Simulation summary

bixbyite In2O3, molybdenum atom occupying an indium lattice site paired with a gallium atom occupying an indium lattice site, charge +2, spin 1/2, on the In site with 6 O at a mean 2.19 Å and the In site with 6 O at a mean 2.19 Å, about C1 symmetry, nucleus: In with 6 O at 2.12 to 2.29 Å, 3.38 Å from the atom with the most spin by PBEsol on HSE06 geometries => quadrupole coupling eQVzz/h of ¹¹⁵In 122 MHz, net spin on the atom (in its Voronoi cell) 0.016 electrons